First-principles data

r2SCAN+SOC predicts that the (010) surface of Y2RhSn in P21/m (3.9 Å film) has an electronic density of states near the Fermi level (within about 0.2 eV) of 0.793 states/eV per atom.

r2SCAN predicts that Tl4SSe in C2/m has an electronic density of states near the Fermi level (within about 0.2 eV) of 0.041 states/eV per atom.